We ran r²SCAN on Y2CuSi3 (space group P-6m2) and found that its B0 is 100 GPa.

We ran HSE06 on Sr3Ca2YAlSn5O18 (space group P2_1) and found that its formation energy is -2.44 eV per atom.

We ran Boltzmann equation in r2SCAN on Ra3GaN3 (space group P2_1/c) and found that its relative coherence contribution to the lattice thermal conductivity at 300 K (BTE, r2SCAN) is 24.79 %, its ratio of largest to smallest principal lattice thermal conductivity at 300 K from the phonon Boltzmann equation at the r²SCAN level is 1.59, its smallest principal value of the lattice thermal conductivity tensor at 300 K from the Boltzmann transport equation with r²SCAN is 0.82 W/m-K, its mean fractional phonon linewidth at T = 300 K from r²SCAN Boltzmann transport calculations is 3.87 % and its r2SCAN direction-averaged lattice thermal conductivity κL at 300 K is 1.13 W/m-K.

When the (1 1 0) surface of Ta2MnB2 (space group P4/mbm) is calculated with r²SCAN, the surface energy σ is 3.41 J/m^2.

We ran r2SCAN+rVV10 on Cs2Cd3Te4 (space group Ibam) (temperature: 300) and found that its largest eigenvalue of κ_lat (r2SCAN, phonon BTE, T = 300 K) is 0.58 W/m-K, its direction-averaged phonon thermal conductivity of the isotopically pure crystal at 300 K from the Boltzmann transport equation with r2SCAN is 0.53 W/m-K, its four-phonon contribution to the total scattering rate of heat-carrying phonons at 300 K (BTE, r2SCAN) is 14.7 %, its phonon mean free path at 50% cumulative lattice thermal conductivity at 300 K (BTE, r2SCAN) is 11.9 nm, its phononic thermal conductivity κph parallel to the crystallographic a axis at 300 K from the BTE at the r2SCAN level is 0.56 W/m-K and its lattice thermal cond. κ_latt ∥ b (T = 300 K, r2SCAN, Boltzmann eq.) is 0.58 W/m-K.

When Hg2CdTe2S (space group Cmc2_1) is calculated with HSE06, the computed minimum direct energy gap is 0.66 eV.

When KCuS2 (space group C2/c) is calculated with r²SCAN, the mass per unit volume is 2.55 g/cm3, the E_compound − E_competing phases is 187 meV atom⁻¹ and the energy of cohesion is 3.22 eV per atom.

When Li5B6C6 (space group P-31m) (spin-orbit: if heavy) is calculated with anisotropic Eliashberg theory in r2SCAN, the anisotropic Migdal–Eliashberg critical temperature Tc (r²SCAN, SOC-corrected where applicable) is 61.6 K.

When Na2Pb2Te3 (space group R-3m) is calculated with r2SCAN+rVV10 (remark: without LO-TO splitting), the top zone-centre optical mode is 186 cm-1.

When CaMnGe (space group Pnma) is calculated with r²SCAN, the mass per unit volume is 4.42 g/cm3, the E_compound − E_competing phases is 40 meV atom⁻¹ and the energy of cohesion is 3.64 eV per atom.

When MgP8Te (space group P21/m) is calculated with an independent-particle absorption spectrum (r2SCAN+rVV10, shifted to HSE06's gap), the computed offset of the absorption edge above Eg is 0.01 eV, the birefringence at 589 nm is 0.380 and the index of refraction n for 589 nm light is 3.15.

We ran r²SCAN on GdMgRuB6 (space group P2/m) and found that its rigidity modulus is 160 GPa and its E is 377 GPa.